Calculated properties

Compound & Space group & System & Theory & Remark & Result \\
\hline
orthorhombic barium calcium telluride (Ba$_{3}$CaTe$_{4}$) & Cmmm & -1% (001) biaxial strain & LDA & - & volume 38 Å³ per atom \\
trigonal TaW$_{3}$Se$_{7}$Te & P3m1 & - & LDA & - & density of states within about 0.4 eV of the Fermi level 0.250 states/eV per atom \\
famatinite-type Cu$_{3}$AsSe$_{4}$ & - & [001] axis strained uniaxially by -0.8% & r²SCAN & without LO-TO splitting & highest zone-center phonon frequency 228 cm⁻¹ \\
BaMgB2O5 & C2 & +1% biaxial strain in the (100) plane, other dimensions held & PBEsol & without LO-TO splitting & highest zone-center phonon frequency 1350 cm⁻¹ \\
cubic rhenium silicide (Re$_{3}$Si) & Pm$\bar{3}$n & - & PBEsol & - & lowest optical phonon at the zone centre (negative if imaginary) -65.82 cm⁻¹ \\
VGaF6 & R-3 & +2.25% biaxial strain in the (0001) plane, other dimensions held & PBEsol & - & lowest optical phonon at the zone centre (negative if imaginary) 98.44 cm⁻¹ \\
monoclinic Fe-Pt-Ni compound FePtNi$_{10}$ & C2/m & [010] axis strained uniaxially by -0.8% & HSE06 & - & net magnetic moment 1.0 μB per atom \\
TlHBr & Immm & - & DD-r²SCANH & - & calculated smallest direct gap 4.593 eV \\
tetragonal Rb$_{2}$GeF$_{2}$Cl$_{4}$ & I4/mmm & - & r²SCAN & - & lowest optical phonon at the zone centre (negative if imaginary) -37.08 cm⁻¹; mean electronic relative permittivity 2.435; long-wavelength refractive index (mean over directions) 1.560; birefringence (extraordinary less ordinary index) -0.087 \\
trigonal GaAl$_{2}$PAs$_{2}$ & P3m1 & - & LDA & - & volume 22 Å³ per atom \\
tetragonal Ta-Nb-Rh-Al compound TaNbRh$_{4}$Al$_{6}$ & I4/mmm & - & HSE06 & - & density of states within about 0.4 eV of the Fermi level 0.275 states/eV per atom \\
trigonal Cd$_{2}$SnS$_{2}$Te & P3m1 & in the unit cell of Cd$_{2}$ZnS$_{2}$Te & r²SCAN & without LO-TO splitting & highest zone-center phonon frequency 325 cm⁻¹ \\
tetragonal Ti-W-Ir compound TiWIr$_{6}$ & P4/mmm & - & PET-OMat-S (machine-learned potential) & - & shear modulus (Hill average) 209.0 GPa; Young's modulus (Hill average) 516.1 GPa; elastic constant C11 631.9 GPa; elastic constant C12 119.1 GPa; elastic constant C13 220.3 GPa; elastic constant C33 534.0 GPa \\
hexagonal CuGeNS & P6$_{3}$mc & - & r²SCAN & - & volume 20 Å³ per atom \\
tetragonal Ti-Al compound TiAl & P4/mmm & - & PBEsol & - & volume 16 Å³ per atom \\
rhombohedral lead zinc selenide (Pb$_{3}$Zn$_{2}$Se$_{5}$) & R3m & +1% (0001) biaxial strain & rVV10 & - & calculated band gap 0.6 eV \\